Calculated properties

[rev-vdW-DF2//r²SCAN+rVV10] bare (110) face of molybdenum, reaction MoCl5 → MoCl4* + Cl* at a full inhibitor layer of (dimethylamino)dimethyl(3,3,3-trifluoropropyl)silane (bound by SiMe2(C2H4CF3)(NMe2) → SiC7H15NF3* + ½ H2; 2.0 per nm²), less one molecule per cell,, slab cell with a surface area of 1.54 nm² (remark: not checked against measurements; other bonds change too): energy change of reaction from isolated reactants to adsorbed products = -7.12 eV
[r²SCAN+rVV10] OCH₃-functionalized α-cristobalite SiO₂(101) (4.9 groups nm⁻²), reaction HfCl4 → HfCl3* + Cl* (opening one of the surface's Si-O bonds), slab cell with a surface area of 1.63 nm² (remark: not checked against measurements): energy change of reaction from isolated reactants to adsorbed products = 0.41 eV
[rev-vdW-DF2//r²SCAN+rVV10] W(110), with half a layer of O in threefold hollows (2×1), reaction MoO2Cl2 → MoOCl2* + O* at a full inhibitor layer of aniline (bound by aniline → C6H6N* + ½ H2; 3.5 per nm²), 1.70 nm² cell (remark: not checked against measurements): energy change of reaction from isolated reactants to adsorbed products = -0.20 eV
[r²SCAN+rVV10] bare Cu(111), reaction [C6H6N]* + Si(NCO)4 → NCO* + [C6H6N]Si(NCO)3 at a full inhibitor layer of aniline (bound by aniline → C6H6N* + ½ H2; 5.4 per nm²), 1.48 nm² cell (remark: not checked against measurements; a surface atom is drawn up, over an unknown barrier): energy change of reaction from isolated reactants to adsorbed products = 0.83 eV
[optB88-vdW//r²SCAN+rVV10] clean CoSi₂(111) surface with Si-Co-Si trilayer termination, reaction MoCl5 → MoCl4* + Cl* at a full inhibitor layer of (dimethylamino)trimethylsilane (bound by SiMe3(NMe2) → SiC5H14N* + H*; 2.7 per nm²), less one molecule per cell,, slab cell with a surface area of 1.10 nm² (remark: not checked against measurements): energy change of reaction from isolated reactants to adsorbed products = -2.33 eV
[rev-vdW-DF2//r²SCAN+rVV10] bare (0001) face of cobalt, reaction Ru(chd)(CO)3 → C9H7O3Ru* + H* (by C-H scission; Ru(chd)(CO)3 = tricarbonyl(1,3-cyclohexadiene)ruthenium), slab cell with a surface area of 0.84 nm² (remark: not checked against measurements): energy change of reaction from isolated reactants to adsorbed products = -2.40 eV
[rev-vdW-DF2//r²SCAN+rVV10] TiN(100) (clean surface), reaction Co(CO)3(NO) → Co(CO)3* + NO* at a full inhibitor layer of butanethiol (bound by BuSH → C4H9S* + ½ H2; 5.6 per nm²), slab cell with a surface area of 1.78 nm² (remark: not checked against measurements; other bonds change too; the inhibitors move aside, over an unknown barrier; the reference layer relaxed to a lower form): energy change of reaction from isolated reactants to adsorbed products = 2.59 eV
[optB88-vdW//r²SCAN+rVV10] OH-terminated a-MoO₃ (4.1 OH/nm²) as a model for molybdenum native oxide, reaction O-H* + Hf(NMe2)4 → O-Hf(NMe2)3* + HNMe2 (Hf(NMe2)4 = tetrakis(dimethylamido)hafnium) at a full inhibitor layer of bis(dimethylamino)dimethylsilane (bound by SiMe2(NMe2)2 + H* → SiC4H12N* + C2H7N; 2.0 per nm²), slab cell with a surface area of 1.46 nm² (remark: not checked against measurements; one patch of a glass that a learned potential made): energy change of reaction from isolated reactants to adsorbed products = -2.12 eV, reaction energy from the separated reactants to the separated products = -1.05 eV
[r²SCAN+rVV10] amorphous HfO2 with 6.7 F per nm², reaction F* + Hf(NMe2)4 → NMe2* + HfF(NMe2)3 (Hf(NMe2)4 = tetrakis(dimethylamido)hafnium), 1.19 nm² cell (remark: not checked against measurements; one patch of a glass that a learned potential made; the slab has a lower form): energy change of reaction from isolated reactants to adsorbed products = -2.52 eV, reaction energy from the separated reactants to the separated products = -0.24 eV, ΔE_des (gaseous product) = 2.27 eV
[rev-vdW-DF2//r²SCAN+rVV10] amorphous WO3 with 4.1 OH per nm² (a model of tungsten's native oxide), carrying the product of O-H* + Mo(cht)(CO)3 → O-Mo(CO)3(cht·H)*, reaction Mo(CO)3(cht·H)* + H2 → MoH(CO)3* + cht·H2, slab cell with a surface area of 1.46 nm² (remark: not checked against measurements; one patch of a glass that a learned potential made; the precursor's own reaction is doubtful): reaction energy from the separated reactants to the separated products, with the surface annealed = 0.30 eV
[rev-vdW-DF2//r²SCAN+rVV10] TiC(100) (clean surface), reaction HfCp(NMe2)3 → C11H22HfN3* + H* (by C-H scission; HfCp(NMe2)3 = (cyclopentadienyl)tris(dimethylamido)hafnium), slab cell with a surface area of 1.21 nm² (remark: not checked against measurements): energy change of reaction from isolated reactants to adsorbed products = -0.97 eV
[rev-vdW-DF2//r²SCAN+rVV10] bare cubic TaN(100), distorted, reaction RuCpEt(CO)2 → C9H9O2Ru* + H* (by C-H scission, with the H going to the surface's N; RuCpEt(CO)2 = dicarbonyl(cyclopentadienyl)(ethyl)ruthenium), 1.54 nm² cell (remark: not checked against measurements; a structure isn't fully relaxed; its electronic state is in doubt; the ideal slab's distortion is peculiar to this cell): energy of the adsorbed products relative to the separated reactants, with surface annealing = -1.65 eV
[rev-vdW-DF2//r²SCAN+rVV10] bare (0001) face of ruthenium, reaction Cu(hfac)2 → C10HCuF12O4* + H* (by C-H scission; Cu(hfac)2 = bis(hexafluoroacetylacetonato)copper) at a full inhibitor layer of (dimethylamino)trimethylsilane (bound by SiMe3(NMe2) → SiC5H14N* + ½ H2; 1.9 per nm²), slab cell with a surface area of 1.57 nm² (remark: not checked against measurements; the inhibitors move aside, over an unknown barrier): energy change of reaction from isolated reactants to adsorbed products = -0.81 eV
[ωB97M-V//r²SCAN+rVV10] Ge(100)-(2×1), with one H on each dimer atom, reaction Ge-H* + Si2H6 → Ge-SiH3* + SiH4, 1.28 nm² cell (remark: not checked against measurements; other bonds change too): energy change of reaction from isolated reactants to adsorbed products = -0.67 eV, reaction energy from the separated reactants to the separated products = -0.47 eV, ΔE_des (gaseous product) = 0.20 eV
[ωB97M-V//r²SCAN+rVV10] (0001) facet of hexagonal La₂O₃ bearing 10.0 hydroxyl (OH) groups per square nanometer, reaction Ru(EtCp)2 → Ru(EtCp)* + EtCp* (Ru(EtCp)2 = bis(ethylcyclopentadienyl)ruthenium), slab cell with a surface area of 1.20 nm² (remark: not checked against measurements; the slab has a lower form; the surface has many forms, and lower ones may exist): energy of the adsorbed products relative to the separated reactants, with surface annealing = 1.63 eV
[rev-vdW-DF2//r²SCAN+rVV10] Cl-capped silicon (100)-(2×1) surface, one Cl on each atom of the dimers, reaction Cl* + Si3H8 → SiH3* + SiH2(SiH3)Cl, slab cell with a surface area of 1.18 nm² (remark: not checked against measurements; other bonds change too): energy change of reaction from isolated reactants to adsorbed products = -0.52 eV, reaction energy from the separated reactants to the separated products = -0.24 eV, ΔE_des (gaseous product) = 0.29 eV
[optB88-vdW//r²SCAN+rVV10] native cobalt oxide, modelled as wurtzite CoO(0001) with 5.7 bridging OH/nm², reaction O-[C6H11]* + Ru(EtCp)2 → O-Ru(EtCp)* + [C6H11]EtCp* (Ru(EtCp)2 = bis(ethylcyclopentadienyl)ruthenium) at a full inhibitor layer of 3-hexyne (bound by hexyne + H* → C6H11*; 2.8 per nm²), less one molecule per cell,, slab cell with a surface area of 1.40 nm² (remark: not checked against measurements; this method nearly closes the oxide's gap): energy change of reaction from isolated reactants to adsorbed products = 0.66 eV
[r²SCAN+rVV10] hydroxylated rutile SnO₂(110) surface, terminal OH density 4.7 nm⁻² and bridging OH density 4.7 nm⁻², reaction C3H9OSi* + H* → C3H10OSi at a full inhibitor layer of (dimethylamino)trimethylsilane (bound by SiMe3(NMe2) + H* → SiC3H9* + C2H7N; 2.3 per nm²), slab cell with a surface area of 1.29 nm² (remark: this method missed its lab check on layers' densities and losses; sensitive to the slab's thickness): reaction energy to the adsorbed products = 0.34 eV, reaction energy with products at infinite separation = 2.50 eV, ΔE_des (gaseous product) = 2.16 eV
[r²SCAN+rVV10] disordered RuO2 layer on Ru(0001), with 3.8 OH per nm² (a model of ruthenium's native oxide), carrying the product of O-H* + Ru(tmm)(CO)3 → O-Ru(CO)3(tmm·H)*, reaction Ru(CO)3(tmm·H)* + H2 → RuH(CO)3* + tmm·H2, 1.57 nm² cell (remark: not checked against measurements; one patch of a glass that a learned potential made): energy change of reaction from isolated reactants to adsorbed products = -0.72 eV, reaction energy from the separated reactants to the separated products = 0.81 eV, reaction energy from the separated reactants to the separated products, with the surface annealed = 0.27 eV, ΔE_des (gaseous product) = 1.54 eV
[optB88-vdW//r²SCAN+rVV10] a-Ta₂O₅ (4.7 OH/nm²), reaction [C4H10O3P]* + Ru(tmm)(CO)3 → [C4H10O3P]Ru(tmm)(CO)2* + CO (Ru(tmm)(CO)3 = tricarbonyl(trimethylenemethane)ruthenium) at a full inhibitor layer of butylphosphonic acid (bound by BuPO3H2 + OH* → PC4H10O3* + H2O; 4.7 per nm²), slab cell with a surface area of 1.27 nm² (remark: not checked against measurements; one patch of a glass that a learned potential made; the slab has a lower form): energy change of reaction from isolated reactants to adsorbed products = 1.99 eV
[RPBE//r²SCAN+rVV10] clean NiSi(010) (Pnma setting, b the shortest axis), reaction RuCp2 → Ru(C5H5)* + C5H5* (RuCp2 = bis(cyclopentadienyl)ruthenium), slab cell with a surface area of 1.13 nm² (remark: not checked against measurements; the path was followed in a higher electronic state; the slab has a lower form): energy of the adsorbed products relative to the separated reactants, with surface annealing = -0.70 eV
[HSE06-D3(BJ)//r²SCAN+rVV10] wurtzite ZnO(0001) surface hydroxylated with 5.6 OH/nm² at bridging sites, reaction O-[C3H9Si]* + MoO2Cl2 → O-MoOCl2(O[C3H9Si])* at a full inhibitor layer of (dimethylamino)trimethylsilane (bound by SiMe3(NMe2) + H* → SiC3H9* + C2H7N; 2.8 per nm²), slab cell with a surface area of 1.44 nm² (remark: not checked against measurements; other bonds change too; the polar slab has an unscreened field): energy change of reaction from isolated reactants to adsorbed products = -1.53 eV